First-principles data

AlCa6O2Sn (space group Fm-3m)
functional: DFT-r2SCAN
mean atomic volume: 22.5 Å³ per atom